With r²SCAN+rVV10, we obtain for Mn6 cluster adsorbed on monolayer WS2 (lowest-energy structure lying parallel to the surface) (remark: the flat form isn't level) a d_min(Mn-Mn) in the cluster of 2.67 angstrom, a shortest adsorbate–S(surface) distance of 2.41 angstrom, a Q_Bader of the cluster of 2.23 e, a net spin magnetisation of the cluster by Hirshfeld partitioning of 0.2 μB and a cluster–support adhesion energy, E_adh (gas-phase cluster fixed in the adsorbed geometry as reference, positive for binding) of 3.55 eV.
With r²SCAN+rVV10, we obtain for Mn2 cluster adsorbed on monolayer MoS2 (lowest-energy structure lying parallel to the surface) a d_min(Mn-Mn) in the cluster of 2.82 angstrom, a shortest adsorbate–S(surface) distance of 2.24 angstrom, a Q_Bader of the cluster of 1.49 e, a net spin magnetisation of the cluster by Hirshfeld partitioning of 8.6 μB and a cluster–support adhesion energy, E_adh (gas-phase cluster fixed in the adsorbed geometry as reference, positive for binding) of 2.29 eV.
With r²SCAN+rVV10, we obtain for a 2-atom Mn cluster on TiN(111), with a full layer of NH in the places of the next N (lowest flat-lying form) (remark: an idealized termination) a d_min(Mn-Mn) in the cluster of 2.84 angstrom, a shortest adsorbate–N(surface) distance of 2.11 angstrom, a Q_Bader of the cluster of 1.49 e, a net spin magnetisation of the cluster by Hirshfeld partitioning of 0.0 μB and a cluster–support adhesion energy, E_adh (gas-phase cluster fixed in the adsorbed geometry as reference, positive for binding) of 4.25 eV.
Calculations on manganese cluster (n = 2) on a bare TaN(100) substrate in the distorted cubic phase (lowest-energy structure lying parallel to the surface) with DFT (PBEsol) (remark: a soft, vacancy-free slab, unlike the real crystal) yield a d_min(Mn-Mn) in the cluster of 2.60 angstrom, a shortest adsorbate–N(surface) distance of 1.88 angstrom, a Q_Bader of the cluster of 0.35 e, a net spin magnetisation of the cluster by Hirshfeld partitioning of 7.4 μB and a cluster–support adhesion energy, E_adh (gas-phase cluster fixed in the adsorbed geometry as reference, positive for binding) of 4.93 eV.
Calculations on Mn_4 on clean monoclinic HfO2(-111) (lowest-energy structure lying parallel to the surface) with r²SCAN+rVV10 yield a d_min(Mn-Mn) in the cluster of 2.58 angstrom, a shortest adsorbate–O(surface) distance of 2.07 angstrom, a Q_Bader of the cluster of 1.07 e, a net spin magnetisation of the cluster by Hirshfeld partitioning of 8.3 μB and a cluster–support adhesion energy, E_adh (gas-phase cluster fixed in the adsorbed geometry as reference, positive for binding) of 5.24 eV.
Calculations on a 6-atom Mn cluster on Ru(0001) (lowest flat-lying form) with r²SCAN+rVV10 (remark: the program warned about an electronic state) yield a d_min(Mn-Mn) in the cluster of 2.79 angstrom, a shortest adsorbate–Ru(surface) distance of 2.50 angstrom, a Q_Bader of the cluster of 2.41 e, a net spin magnetisation of the cluster by Hirshfeld partitioning of 8.7 μB and a cluster–support adhesion energy, E_adh (gas-phase cluster fixed in the adsorbed geometry as reference, positive for binding) of 16.61 eV.
With r²SCAN+rVV10, we obtain for Mn2 cluster adsorbed on monolayer WSe2 (lowest-energy 3D or upright configuration) (remark: the heaped form may be barely stable, or a saddle) a d_min(Mn-Mn) in the cluster of 2.61 angstrom, a shortest adsorbate–Se(surface) distance of 2.62 angstrom, a Q_Bader of the cluster of 0.49 e, a net spin magnetisation of the cluster by Hirshfeld partitioning of 9.5 μB and a cluster–support adhesion energy, E_adh (gas-phase cluster fixed in the adsorbed geometry as reference, positive for binding) of 0.80 eV.
With r²SCAN+rVV10, we obtain for a 3-atom cluster of manganese on an α-cristobalite SiO2(101) slab terminated with 4.9 single silanols nm⁻² (lowest-energy structure lying parallel to the surface) a d_min(Mn-Mn) in the cluster of 2.69 angstrom, a shortest adsorbate–O(surface) distance of 2.24 angstrom, a Q_Bader of the cluster of 0.34 e, a net spin magnetisation of the cluster by Hirshfeld partitioning of 14.9 μB and a cluster–support adhesion energy, E_adh (gas-phase cluster fixed in the adsorbed geometry as reference, positive for binding) of 1.08 eV.